Calculated properties

Formula, Symmetry, System, Method, Remark, Top optical phonon [cm-1]
GeSb₂S₂Te₂, Pmm2, -, PET-OMat-S (machine-learned potential), without LO-TO splitting, 333
C₂Cl₄N₃P, Cmcm, at p = 8 GPa, rVV10, without LO-TO splitting, 1522
CrFe₃, P6̄m2, -, PET-OMat-S (machine-learned potential), without LO-TO splitting, 273
NbPdNO, P4/nmm, -, PBEsol, without LO-TO splitting, 610
Ti₂RuNiSb₂, I4̄2d, -, MACE-MPA-0 (machine-learned potential), without LO-TO splitting, 274
CaLaPTe, R3m, -, SG4, without LO-TO splitting, 236
Ni₆Ga₂Zn, C2/m, -, PBEsol, without LO-TO splitting, 263
Ti₂Al₃Ir₃, R3̄m, -, HSE06, without LO-TO splitting, 385
BaZn₂O₃, Cmmm, -, PET-OMat-S (machine-learned potential), without LO-TO splitting, 559
CdSnGePAs, P1, -, LDA, without LO-TO splitting, 332
C₁₀H₁₆N₄O₄, P2₁/c, at p = 1 GPa, rVV10, without LO-TO splitting, 3122
AuAg₄In, Cmmm, -, PET-OMat-S (machine-learned potential), without LO-TO splitting, 145
U2IrC2, I4/mmm, -, r2SCAN, doubtful; without LO-TO splitting, 634
hcp Cu, -, biaxially strained by +4.5% in the (0001) plane, PBEsol, without LO-TO splitting, 261
VPd3, P63/mmc, -, LDA, without LO-TO splitting, 252
alpha-KrF₂, -, at p = 4 GPa, SevenNet-l3i5+D3(BJ) (machine-learned potential), without LO-TO splitting, 482